Simulation summary

| crystal | symmetry | functional | L* | a* | CIE 1976 b* coordinate | colour coordinate C* (CIELAB) |
|---|---|---|---|---|---|---|
| La6CP2Se3 | C2/m | r2SCAN+rVV10 | 56 | -5 | -5 | 7 |